Simulation summary

## Ac2Au3Al4Ge (space group P-4m2, no. 115)
DFT (r2SCAN) results
CIE 1976 lightness: 76
CIELAB red-green coordinate a*: -1
b*: -2
C* value in CIELAB color space: 2

## SrGa2Sn (space group Pnma, no. 62)
DFT (r2SCAN) results
CIE 1976 lightness: 82
CIELAB red-green coordinate a*: 2
b*: 3
C* value in CIELAB color space: 3

## ThNiPH (space group P4/nmm)
DFT (r2SCAN) results
CIE 1976 lightness: 78
CIELAB red-green coordinate a*: 2
b*: 11
C* value in CIELAB color space: 12

## La2MgAl3 (space group R-3m, no. 166)
DFT (r2SCAN) results
CIE 1976 lightness: 84
CIELAB red-green coordinate a*: -3
b*: 1
C* value in CIELAB color space: 3

## Fe7Co (space group Immm, no. 71)
DFT (r2SCAN) results
CIE 1976 lightness: 77
CIELAB red-green coordinate a*: 1
b*: 2
C* value in CIELAB color space: 2

## Sr3Ni4Sn4 (space group I-43m, no. 217)
DFT (r2SCAN) results
CIE 1976 lightness: 76
CIELAB red-green coordinate a*: 1
b*: 4
C* value in CIELAB color space: 4

## Pd8AlSi2 (space group C2/m, no. 12)
DFT (r2SCAN) results
CIE 1976 lightness: 79
CIELAB red-green coordinate a*: 0.00
b*: 3
C* value in CIELAB color space: 3

## Sr2PtSn6 (space group Amm2)
DFT (r2SCAN) results
CIE 1976 lightness: 79
CIELAB red-green coordinate a*: 2
b*: 5
C* value in CIELAB color space: 5

## FeP3 (space group Im-3)
DFT (r2SCAN) results
CIE 1976 lightness: 70
CIELAB red-green coordinate a*: -1
b*: -4
C* value in CIELAB color space: 4

## Sc3IrC4 (space group Immm)
DFT (r2SCAN) results
CIE 1976 lightness: 70
CIELAB red-green coordinate a*: -3
b*: -2
C* value in CIELAB color space: 4

## Ti2Ni3Ir3 (space group Pmmm)
DFT (r2SCAN) results
CIE 1976 lightness: 84
CIELAB red-green coordinate a*: -1
b*: 0.00
C* value in CIELAB color space: 1

## Sr2ZnAl7 (space group P-4m2, no. 115)
DFT (r2SCAN) results
CIE 1976 lightness: 82
CIELAB red-green coordinate a*: 1
b*: -3
C* value in CIELAB color space: 3

## NdNiAl (space group P-62m, no. 189)
DFT (r2SCAN) results
CIE 1976 lightness: 80
CIELAB red-green coordinate a*: -2
b*: 2
C* value in CIELAB color space: 3

## ScCu2Zn (space group P63/mmc, no. 194)
DFT (r2SCAN) results
CIE 1976 lightness: 72
CIELAB red-green coordinate a*: 2
b*: 0.00
C* value in CIELAB color space: 2

## Cu5AuZn6 (space group Cmmm)
DFT (r2SCAN) results
CIE 1976 lightness: 83
CIELAB red-green coordinate a*: 6
b*: 5
C* value in CIELAB color space: 8

## B11 ZrAg
DFT (r2SCAN) results
CIE 1976 lightness: 82
CIELAB red-green coordinate a*: 1
b*: 0.00
C* value in CIELAB color space: 1